Simulation summary

* Cu2GeSe3 (copper germanium selenide) [No. 36], (100)-oriented surface, 11.7 Å film: PBEsol+D3(BJ) IP 4.8 eV
* ZnInAsTe [R3m], (11-20) surface, 6.4 Å film: r2SCAN+rVV10 IP 5.3 eV
* lithium tin bromide LiSnBr3 [No. 36], 2D sheet, 2 layers: MS2 IP 6.5 eV
* CaMgO2, (010) film, about 9 Å thick: r2SCAN IP 4.6 eV
* LaYBi2 intermetallic [No. 166], (11-20)-oriented surface, 4.5 Å film: LDA IP 4.3 eV
* beryllium mercury sulfide BeHg3S4 [No. 121], (100)-oriented surface, 14.0 Å film: HSE06 IP 7.0 eV
* ZnO (zinc oxide) [No. 160], (11-20)-oriented surface, 8.1 Å film: HISS IP 7.4 eV; vs lab value: ZnO (P63mc): ionisation energy 7.7 eV (hole-blocking layer, quoted as HOMO level)
* francium rubidium copper telluride FrRbCu2Te2 [No. 8], (010)-oriented surface, 4.3 Å film: r2SCAN+rVV10 IP 4.2 eV
* Ga6Se5S [No. 8], 2D sheet, 2 layers: rVV10 (remark: doubtful) IP 5.7 eV
* BaBiS2F [No. 129], (100)-oriented surface, 4.2 Å film: PBEsol IP 5.7 eV
* ordered Mg0.2Hg0.8S0.2Te0.8 [No. 119], (100)-oriented surface, 9.1 Å film: r2SCAN+D3(BJ)-ATM IP 5.4 eV
* cubic magnesium peroxide, (110)-oriented surface, 5.1 Å film: HISS IP 6.5 eV
* CaTlTeI, S atom occupying an I lattice site (S_I) in a sheet, 1 in 9: r2SCAN+D3(BJ) (remark: doubtful) IP 6.2 eV
* LuVO4 (lutetium orthovanadate) [No. 13], (001)-oriented surface, 7.6 Å film: PBEsol IP 7.3 eV
* Ag2CdSiSeTe3 [No. 8], (010)-oriented surface, 4.4 Å film: HISS+SOC IP 5.9 eV
* thenardite-type cadmium orthosilicate, (001)-oriented surface, 8.9 Å film: r2SCAN IP 7.0 eV
* Hg2ZnSTe2 [I-4m2], (100) surface, 10.9 Å film: r2SCAN+D3(BJ)-ATM IP 5.2 eV
* rubidium mercury tin iodide Rb2Hg2SnI4 [No. 139], (101)-oriented surface, 12.5 Å film: HSE06 IP 4.8 eV
* Ga4Se3S [C2/m], sheet, 2 layers: HISS+SOC IP 6.4 eV
* In3SeF7, sheet: r2SCAN (remark: doubtful) IP 7.9 eV
* AgCuIn2S4 [I-42m], (100) surface, 14.1 Å film: HSE06 IP 6.6 eV
* K2YO6I [Fm-3m], (110) surface, 11.6 Å film: r2SCAN+D3(BJ) IP 5.8 eV
* potassium cadmium tin sulfide K2CdSnS4 [No. 121], (001)-oriented surface, 13.4 Å film: r2SCAN+D3(BJ) IP 6.2 eV
* ordered W0.4Mo0.6Se2, 2D sheet: HSE06 IP 5.6 eV
* CaAlSiN3 (CASN) [No. 4], (100)-oriented surface, 14.7 Å film: LDA IP 3.9 eV
* MgHN [No. 40], (110)-oriented surface, 5.3 Å film: PBEsol IP 4.4 eV
* cesium sodium zinc sulfide CsNaZnS2 [No. 15], (001)-oriented surface, 8.2 Å film: LDA IP 4.5 eV
* lead manganese iodide PbMn2I6 [No. 12], 2D sheet, 1 layer: HSE06+D3 IP 6.7 eV
* RhTeBr [No. 156], 2D sheet, 2 layers: LDA (remark: doubtful) IP 4.6 eV
* cesium gold telluride CsAuTe [No. 51], (001)-oriented surface, 7.3 Å film: PBEsol IP 3.5 eV
* magnesium actinium oxide MgAc2O4 [No. 139], (100)-oriented surface, 9.8 Å film: HISS IP 4.9 eV
* AuO [I41/a], (110) surface, 9.6 Å film: MS0 IP 6.3 eV